First-principles data

formula; space group; system; functional; remark; result; measured
Na2LiInP2; P-4m2; -; DFT (PBE); -; "Hill shear modulus 22.85 GPa; aggregate Young's modulus Y (VRH) 57.04 GPa; elastic stiffness constant C11 86.92 GPa; elastic stiffness constant C12 7.50 GPa; elastic stiffness constant C13 19.08 GPa"; -
SnSiO4; Pc; -; MACE-MPA-0 (machine-learned potential); -; "Hill shear modulus 28.06 GPa; aggregate Young's modulus Y (VRH) 67.61 GPa; VRH Poisson's ratio 0.205; aggregate compressional wave velocity VP 4.596 km/s; transverse sound velocity vt of the polycrystalline aggregate 2.800 km/s; θD from the mean sound velocity 363.2 K"; -
tetragonal perovskite LiLaTi2O6; -; -; DFT (PBE); -; "Hill shear modulus 84.89 GPa; aggregate Young's modulus Y (VRH) 219.9 GPa; elastic stiffness constant C11 321.4 GPa; elastic stiffness constant C12 86.99 GPa; elastic stiffness constant C13 122.2 GPa"; -
MnCuCoNi5; Pmmm; -; SevenNet-0 (machine-learned potential); -; "Hill shear modulus 50.53 GPa; aggregate Young's modulus Y (VRH) 136.1 GPa; VRH Poisson's ratio 0.347; aggregate compressional wave velocity VP 4.950 km/s; transverse sound velocity vt of the polycrystalline aggregate 2.395 km/s; θD from the mean sound velocity 359.3 K"; -
Al2AgCu; P-6m2; -; PET-OMat-S (machine-learned potential); -; "Hill shear modulus 34.40 GPa; aggregate Young's modulus Y (VRH) 92.78 GPa; elastic stiffness constant C11 133.4 GPa; elastic stiffness constant C12 94.40 GPa; elastic stiffness constant C13 62.38 GPa; elastic stiffness constant C33 222.0 GPa"; -
La2ScGaO6; P21/c; on the lattice of La2ScInO6; DFT (PBEsol); -; "Hill shear modulus 61.87 GPa; aggregate Young's modulus Y (VRH) 157.3 GPa"; -
Bi4O4SeTe; C2/m; -; MACE-MPA-0 (machine-learned potential); -; "Hill shear modulus 26.74 GPa; aggregate Young's modulus Y (VRH) 72.66 GPa"; -
Sr2HfTaO6; P4/mmm; -; SevenNet-0 (machine-learned potential); -; "Hill shear modulus 71.39 GPa; aggregate Young's modulus Y (VRH) 186.8 GPa; elastic stiffness constant C11 314.5 GPa; elastic stiffness constant C12 83.94 GPa; elastic stiffness constant C13 89.13 GPa; elastic stiffness constant C33 308.7 GPa"; -
hafnium silicon selenide (HfSiSe); P4/nmm; -; PET-MAD-S 1.6+D3(BJ) (machine-learned potential); -; "Hill shear modulus 73.57 GPa; aggregate Young's modulus Y (VRH) 177.7 GPa; elastic stiffness constant C11 227.9 GPa; elastic stiffness constant C12 71.13 GPa; elastic stiffness constant C13 72.38 GPa; elastic stiffness constant C33 100.5 GPa"; -
TaWTiN3; P-6; -; MACE-MPA-0 (machine-learned potential); -; "Hill shear modulus 65.01 GPa; aggregate Young's modulus Y (VRH) 181.5 GPa; elastic stiffness constant C11 346.0 GPa; elastic stiffness constant C12 287.0 GPa; elastic stiffness constant C13 208.1 GPa; elastic stiffness constant C33 534.9 GPa"; -
wurtzite GaN; P63mc; -; PET-OMat-S (machine-learned potential); -; "Hill shear modulus 116.6 GPa; aggregate Young's modulus Y (VRH) 284.9 GPa; elastic stiffness constant C11 340.8 GPa; elastic stiffness constant C12 104.2 GPa; elastic stiffness constant C13 70.57 GPa; elastic stiffness constant C33 366.5 GPa"; shear modulus = 120 GPa (isotropic average), Young's modulus = 294 GPa, C11 = 377 GPa (wurtzite, single crystal, 300 K, ultrasound resonance), C12 = 145 GPa (298 K), C13 = 106 GPa (wurtzite, single crystal, bulk), C33 = 398 GPa (wurtzite, single crystal, bulk)
NaCl-type lanthanum monosulphide; -; -; CHGNet 0.3.0 (machine-learned potential); -; "Hill shear modulus 18.56 GPa; aggregate Young's modulus Y (VRH) 51.74 GPa; elastic stiffness constant C11 128.8 GPa; elastic stiffness constant C12 57.34 GPa; elastic stiffness constant C44 11.58 GPa; VRH Poisson's ratio 0.394"; -
K2Hg2BiSb; P-6m2; -; MACE-MPA-0+D3(BJ) (machine-learned potential); doubtful: it relaxed to a cell whose proportions differ from the given one's by over 8%; "Hill shear modulus 12.36 GPa; aggregate Young's modulus Y (VRH) 31.79 GPa; elastic stiffness constant C11 54.11 GPa; elastic stiffness constant C12 28.79 GPa; elastic stiffness constant C13 15.23 GPa; elastic stiffness constant C33 23.63 GPa"; -
Fe2Co3Pt3; P4mm; -; PET-OMat-S (machine-learned potential); -; "Hill shear modulus 88.54 GPa; aggregate Young's modulus Y (VRH) 220.2 GPa; elastic stiffness constant C11 215.1 GPa; elastic stiffness constant C12 101.1 GPa; elastic stiffness constant C13 110.5 GPa; elastic stiffness constant C33 213.7 GPa"; -
In4AlP4Bi; Cm; -; SevenNet-0 (machine-learned potential); -; "Hill shear modulus 20.75 GPa; aggregate Young's modulus Y (VRH) 54.57 GPa"; -
plumbous fluoride (PbF2); Fm-3m; -; DFT (PBE); -; "Hill shear modulus 22.80 GPa; aggregate Young's modulus Y (VRH) 61.50 GPa; elastic stiffness constant C11 103.8 GPa; elastic stiffness constant C12 49.80 GPa; elastic stiffness constant C44 20.35 GPa"; shear modulus = 22.97 GPa (fluorite, 300 K, Hill average of single-crystal elastic constants, ultrasonic pulse), Young's modulus = 60.6 GPa (β), C11 = 88.8 GPa (fluorite, single crystal), C12 = 47.2 GPa (cubic, single crystal, 300 K), C44 = 24.54 GPa (fluorite, single crystal)